| Formula | Symmetry | System | Theory | Remark | E_form [eV] |
|---|---|---|---|---|---|
| IrCo₂Al₄ | R3̄m | neutral nitrogen at an interstitial site (Nᵢ), 28 atoms per supercell, pure elements as reference | optB88-vdW | doubtful: it includes the strain energy of another functional's geometry | 0.4 |
| Pb5SnS2Te4 | Pm | neutral S-on-Te antisite (site 1 of 4), 24-atom cell, from the pure elements | optB88-vdW | doubtful: it includes the strain energy of another functional's geometry | -0.4 |
| inverse Heusler Fe₂NiGa | - | neutral nickel vacancy (VNi), 32 atoms per supercell, pure elements as reference | GGA-PBEsol | - | 1.3 |
| Ca₄MgAg | P4/mmm | neutral magnesium on the calcium site (MgCa) (4-fold site), 24 atoms per supercell, pure elements as reference | GGA-PBEsol | - | 0.1 |